LDA run on PdPtTe2 (R3m) finished: V/N = 22 Å³ per atom
PBE run on CoFe2 (Fmmm) finished: first-shell Fe bond distance (max.) = 2.480 angstrom
r2SCAN run on K6NbSbSe8 (R3) finished: ΔHf = -1.2 eV atom⁻¹
GFN1-xTB (tight binding) run on zinc blende SnGe, under uniaxial strain of -0.5% in the [111] direction finished: V/N = 28 Å³ per atom